ordered GaAs$_{0.5}$P$_{0.5}$ (No. 26), superlattice with 1/1 periodicity by HSE03 → hole mass (harmonic mean over directions) 0.215 m_e
KNaTe (No. 129) by mBJ+SOC (remark: doubtful) → hole mass (harmonic mean over directions) 1.116 m_e
IrSnSe (P21/c) by r²SCAN → hole mass (harmonic mean over directions) 0.345 m_e
CsBaSb (P63/mmc) by vdW-DF-C09 → hole mass (harmonic mean over directions) 0.142 m_e, shear modulus (Hill average) 17.81 GPa, Young's modulus (Hill average) 43.59 GPa, elastic constant C11 52.47 GPa, elastic constant C12 20.97 GPa, elastic constant C13 11.34 GPa
NbSeSH (R3m), 1 + 1 superlattice by rVV10 → hole mass (harmonic mean over directions) 1.053 m_e, shear modulus (Hill average) 33.68 GPa, Young's modulus (Hill average) 84.21 GPa, elastic constant C11 198.4 GPa, elastic constant C12 60.88 GPa, elastic constant C13 13.47 GPa
CsKNbVN4 (F-43m), 1 + 1 superlattice by HSE (remark: doubtful) → hole mass (harmonic mean over directions) 0.391 m_e
CaMgGeSiN$_4$ (No. 1), superlattice with 2/2 periodicity by GGA-PBEsol → hole mass (harmonic mean over directions) 1.418 m_e
Na$_2$Sr$_2$ZnHgBi$_2$ (No. 115), superlattice with 2/2 periodicity by GGA-PBEsol (remark: doubtful: the gap is so narrow that the bands may be inverted) → hole mass (harmonic mean over directions) 0.240 m_e
LiLuPdGe (No. 216) by TPSS → hole mass (harmonic mean over directions) 0.206 m_e
RbAlAsH (R3m) by TASK (remark: doubtful) → hole mass (harmonic mean over directions) 0.441 m_e
ordered Si$_{0.5}$Ge$_{0.5}$S$_2$ (No. 82), superlattice with 1/1 periodicity by HSE (remark: doubtful) → hole mass (harmonic mean over directions) 1.220 m_e
AgAuSnO$_2$ (No. 15) by WC (remark: doubtful) → hole mass (harmonic mean over directions) 0.467 m_e
SrO$_2$ (strontium peroxide) (No. 15) by r²SCAN → hole mass (harmonic mean over directions) 1.834 m_e
CaMgPN$_3$ (No. 8), superlattice with 1/1 periodicity by r²SCAN+rVV10 → hole mass (harmonic mean over directions) 2.864 m_e, median energy of the optical transitions 8.729 eV
In4P2AsSb (I-4) by rSCAN → hole mass (harmonic mean over directions) 0.086 m_e
Sc$_2$SeSF$_2$ (No. 11), superlattice with 4/4 periodicity by HISS+SOC → hole mass (harmonic mean over directions) 0.529 m_e
Zn2HfSnO6 (R3), 2 + 2 superlattice by HSE (remark: doubtful: two programs disagree under PBEsol) → hole mass (harmonic mean over directions) 2.981 m_e
ordered GaTe<sub>0.25</sub>Se<sub>0.25</sub>S<sub>0.5</sub> (P3m1, No. 156), superlattice, 1/1 stacking by optPBE-vdW → hole mass (harmonic mean over directions) 0.260 m_e
RbCs2Cu3P2 (R-3m) by GGA-PBEsol → hole mass (harmonic mean over directions) 1.058 m_e, shear modulus (Hill average) 6.27 GPa, Young's modulus (Hill average) 17.33 GPa, elastic constant C11 36.45 GPa, elastic constant C12 12.19 GPa, elastic constant C13 19.77 GPa
Rb2Al2BiAsH2 (Pm), 1 + 1 superlattice by GGA-PBEsol (remark: doubtful) → hole mass (harmonic mean over directions) 0.240 m_e
Rb$_2$SrCaP$_2$ (No. 115) by SCAN → hole mass (harmonic mean over directions) 1.112 m_e
GaNbO4 (P2/c) by DFT-LDA → hole mass (harmonic mean over directions) 2.082 m_e
Ag$_2$AlGaS$_4$ (No. 17), superlattice with 2/2 periodicity by SCAN → hole mass (harmonic mean over directions) 0.739 m_e
RbCuC$_2$ (No. 131) by GGA-PBEsol (remark: doubtful) → hole mass (harmonic mean over directions) 1.070 m_e